[DFT (PBEsol)] Al2Ca in Fd-3m, No. 227, v_{Al}–N_{i} center, in a hole beside the vacant site (remark: not checked against measurements): ΔE_f relative to the most stable N site (Al-rich limit set by E_f = 0 for a native defect) = 1.53 eV, ΔE_f relative to the most stable N site (Ca-rich limit set by E_f = 0 for a native defect) = 0.53 eV, formation energy above that of the most favorable N site, for chemical potentials at the middle of their allowed range = 1.03 eV
[RPBE] Al8Mo3 in C2/m, No. 12, v_{Mo}–N_{i} center, Mo vacancy at the 4i site, β = 101° (remark: not checked against measurements): ΔE_f relative to the most stable N site (Al-rich limit set by E_f = 0 for a native defect) = 0.00 eV, ΔE_f relative to the most stable N site (Mo-rich limit set by E_f = 0 for a native defect) = 2.14 eV, formation energy above that of the most favorable N site, for chemical potentials at the middle of their allowed range = 0.95 eV
[RPBE] Ru2Si in Pnma, interstitial N next to a vacancy of Ru, vacancy on the 4c Ru site whose nearest neighbor is Si at 2.44 Å, in a hole beside the vacant site (remark: not checked against measurements): ΔE_f relative to the most stable N site (Ru-rich limit set by E_f = 0 for a native defect) = 0.95 eV, ΔE_f relative to the most stable N site (Si-rich limit set by E_f = 0 for a native defect) = 0.30 eV, formation energy above that of the most favorable N site, for chemical potentials at the middle of their allowed range = 0.63 eV